Simulation summary

Compound & Space group & Theory & Computed direct gap Eg,dir [eV] \\
\hline
Ca3LaY3O9 & R3 & hybrid DFT (HSE06) & 5.499 \\